Simulation summary

Q: What does DFT-PBEsol give for the neutral nitrogen interstitial in Y3O (P6322) (24-site supercell)?
A: The N(E) within ~0.4 eV of E_F is 1.076 states/eV per atom.

Task: estimate the optB88-vdW result for GaY4Mg3 (P4/mmm).
Answer: N(E) within ~0.4 eV of E_F 0.909 states/eV per atom

Q: What does DFT-PBEsol give for Re substituting for Mg in MgO (Fm-3m) (1 in 27)?
A: The total spin moment per cell is 1 μB and the largest local magnetic moment (spin contribution) is 0.585 μB.

Q: What does DFT-PBEsol give for Ta2Bi4O11 (P-1)?
A: The formation energy from the elements is -2.0 eV/atom.

Q: What does rev-vdW-DF2 give for the AlAuS2 (0 0 1) surface (C2/c) (11.7 Å thick)?
A: The ionization energy is 5.9 eV.

Q: What does TPSS give for Cl substituting for O (site 3 of 3) in Y2ZrO5 (C2/c) (1 in 20)?
A: The total spin moment per cell is 1 μB and the largest local magnetic moment (spin contribution) is 0.277 μB.

Q: What does DFT-PBEsol give for a tellurium-for-gallium substitution in wurtzite GaAs (P63mc) (1 of 18 replaced) (remark: doubtful)?
A: The total spin moment per cell is 0.250 μB and the largest local magnetic moment (spin contribution) is 0.051 μB.

Q: What does r²SCAN+SOC give for a sodium-for-silicon substitution in Zr2Si (I4/mcm) (1 of 8 replaced)?
A: The substitution energy E_sub is 5.1 eV.

Task: estimate the SCAN result for V3Se (Pm-3n).
Answer: N(E) within ~0.4 eV of E_F 0.578 states/eV per atom

Task: estimate the r²SCAN+rVV10 result for a neutral tin vacancy defect in SnAl2O5 (Cmcm) (48-atom simulation cell, with respect to the elemental phases).
Answer: ΔE_f 11.4 eV

Q: What does DFT-PBEsol give for Pb6Mg2Te5SSe2 (P1)?
A: The harmonic mean of the directional hole effective masses is 0.164 m_0 and the energy relative to the composition-weighted average of MgPb3S3Se and MgPb3Te3Se in their Cm forms is 10.46 meV atom⁻¹.

Task: estimate the DFT (r2SCAN) result for Sr4SbAsBr2 (I-4m2).
Answer: formation energy from the elements -1.8 eV/atom

Task: estimate the r²SCAN+SOC result for a silicon-for-arsenic substitution in ScAsTe (P4/nmm) (1 of 8 replaced) (remark: doubtful).
Answer: substitution energy E_sub 0.7 eV

Q: What does DFT-PBEsol give for the Ni5Co6Fe (0 0 1) surface (Immm) (5.2 Å thick)?
A: The E_surf is 2.8 J m⁻².

Q: What does HSE06+D3(BJ) give for a titanium-for-zirconium substitution (next to 1 S and 5 Se) in Zr2Hf2S3Se5 (Pm) (1 of 4 replaced)?
A: The theoretical largest E_g near the Fermi energy is 0.912 eV and the theoretical occupied-unoccupied gap is 0.912 eV.

Q: What does DFT (r2SCAN) give for Cd substituting for Ge (site 2 of 3) in IrGe4 (P3121) (1 in 24)?
A: The N(E) within ~0.4 eV of E_F is 0.264 states/eV per atom.